{"formula": "TaMo3S3Se5", "sg": "P3m1", "case": "neutral Mo-on-Se antisite (site 2 of 5), 36-atom cell", "xc": "GFN1-xTB (tight binding)", "remark": "doubtful: it relaxed to a cell whose proportions differ from the given one's by over 8%", "electronic DOS in a window of about ±0.4 eV centered on the Fermi energy [states/eV per atom]": 0.369}